| crystal | symmetry | case | method | remark | electron affinity [eV] |
|---|---|---|---|---|---|
| Na2HOBr | P21/m | (010) surface, 3.7 Å film | r2SCAN+D4 | doubtful: this method may have relaxed the cell to another structure than the given one | 1.81 |
| (010) orthorhombic SnSiGe2 surface | Pmc21 | film thickness: 14.2 Å, termination: H | LAK | - | 3.57 |
| (100) tetragonal calcium aluminum telluride CaAl2Te4 surface | P4/nbm | 12.0 Å thick film | hybrid DFT (HSE06) | - | 3.71 |
| (010) orthorhombic Hg3Zn2SeTe4 surface | Imm2 | 4.4 Å thick film | HISS | - | 3.35 |
| (010) monoclinic GeSi5 surface | P21/m | film thickness: 3.9 Å, termination: H | DFT (r2SCAN) | - | 2.83 |
| MgV2O2F8 | C2/m | sheet, 2 layers | rVV10 | - | 6.61 |
| AsSe2 | - | neutral As monovacancy in a sheet, supercell size: 30 atoms | HISS | doubtful: the k-mesh, or the interpolation on it, may be too coarse | 5.48 |
| BaI4 | P-1 | (100) surface, 17.2 Å film | DFT (r2SCAN) | - | 4.46 |